ordered Sr<sub>0.5</sub>Ca<sub>0.5</sub>Pt<sub>3</sub>Ga<sub>2</sub> (space group P6/mmm) by PBEsol (remark: doubtful) => electronic density of states near the Fermi level (within about 0.4 eV) 0.244 states/eV per atom